Calculated properties

We ran r²SCAN molecular dynamics on one impact of a neutral 6.8 eV Xe atom on bare Pt(111) (incident at 45° from the normal, on a line that passes 1.30 Å from Pt at the top and 0.93 Å from Pt at the top, slab at 0 K, depths below the host's highest atom, negative above it) (remark: one trajectory, not a mean) and found that its nearest-neighbor distance of the projectile at t = 1.3 fs is 4.45 angstrom, its nearest-neighbor distance of the projectile at t = 24 fs is 3.89 angstrom, its nearest-neighbor distance of the projectile at t = 44.4 fs is 3.44 angstrom, its nearest-neighbor distance of the projectile at t = 64.9 fs is 3.06 angstrom, its nearest-neighbor distance of the projectile at t = 85.6 fs is 2.80 angstrom and its nearest-neighbor distance of the projectile at t = 107.5 fs is 2.40 angstrom.
When one impact of a neutral 5 eV Cl atom on bare W(110) (incident along the normal, aimed at a point 0.1 Å from the highest W atom, on a line that passes 0.10 Å from W at the top and 1.48 Å from W 2.1 Å below the top, slab at 0 K, depths below the host's highest atom, negative above it) is calculated with r²SCAN molecular dynamics (remark: one trajectory, not a mean), the nearest-neighbor distance of the projectile at t = 62.2 fs is 3.39 angstrom.